1. clean Ru(0001) surface, C atom (bonded to 2 H and 2 C; one of 2 alike) of intact adsorbed trimethyl(pyrrolidino)silane, adsorbate coverage of 0.99 per nm²: RPBE ΔSCF on r²SCAN+rVV10 geometries (remark: not checked against measurements; the hole is probably overscreened in this small cell) core-level C 1s binding-energy shift (relative to C bonded to 2 H and 2 C in gaseous SiMe3(NC4H8), after adding the adsorbate-free surface's work function) -0.17 eV
2. B + P system (two neutral atoms in free space), lowest electronic state obtained, classical binary collision, repulsive part of the potential only, energy in the centre-of-mass frame: scalar-relativistic LDA (remark: not checked against measurements) transport cross section at 100 eV 1.74 Å², transport cross section at 300 eV 0.850 Å², transport cross section at 1000 eV 0.346 Å², transport cross section at 3000 eV 0.121 Å²
3. H-covered GaP(001)-2×2, reaction Mg(C5H5)2(g) + H* → MgC5H5* + C5H6(g) (exchange with a surface group; the molecule's C atom bonds to the surface group's H atom, and the rest of the molecule stays on the surface) at a surface P atom, each dimer carrying one hydrogen atom, supercell area 1.18 nm²: transition-state theory on HSE06-D3(BJ)//r²SCAN+rVV10 (remark: not checked against measurements) log10 of the rate constant in s⁻¹ from the adsorbed state at 400 °C 5.1, log10 of the rate constant in s⁻¹ from the adsorbed state at 550 °C 6.5, log10 of the rate constant in s⁻¹ from the adsorbed state at 700 °C 7.5
4. SnS-type phase of monolayer SnS, at +2% strain along the zigzag axis with the other axis held, in a form with no polar shift, on the polar form's lattice: HSE06 on r²SCAN+rVV10 geometries (remark: not checked against measurements) relative energy (polar phase set to zero) 118.09 meV per 4-atom cell